Computed values

RaSr2Mn2Si4O14 [C2] was studied in r2SCAN+U, where its Si–O nearest-neighbor distance equals 1.59 Å, its Mn–O nearest-neighbor distance equals 1.86 Å, its Sr–O nearest-neighbor distance equals 2.46 Å and its Ra–O nearest-neighbor distance equals 2.73 Å.